DFT results

| formula | system | method | binding energy (positive if they attract) (La_Hf(0) + Li_i(+1) → La_Hf–Li_i(+1)) [eV] | binding energy (positive if they attract) (La_Hf(-1) + Li_i(+1) → La_Hf–Li_i(0)) [eV] |
|---|---|---|---|---|
| baddeleyite-type hafnium oxide | Li$_\text{i}$-La$_\text{Hf}$ | PBE0 | 0.24 | 0.36 |